DFT results

methylated a-SiO2 representing SiOCH, with surface densities of 2.8 nm⁻² for Si-CH3 and 1.4 nm⁻² for OH, 1,2,4-triazole adsorbed, slab cell with a surface area of 1.45 nm²
functional: transition-state theory on HSE06-D3(BJ)//r²SCAN+rVV10
remark: not checked against measurements; one patch of a glass that a learned potential made; the slab may have a lower form
k_B T² d ln k_des/dT for molecular desorption at 250 °C: 0.94 eV
log10 of the first-order rate constant for molecular desorption in s⁻¹ at 150 °C: 6.0
log10 of the first-order rate constant for molecular desorption in s⁻¹ at 250 °C: 8.2
log10 of the first-order rate constant for molecular desorption in s⁻¹ at 350 °C: 9.6
log10 of the first-order rate constant for molecular desorption in s⁻¹ at 450 °C: 10.7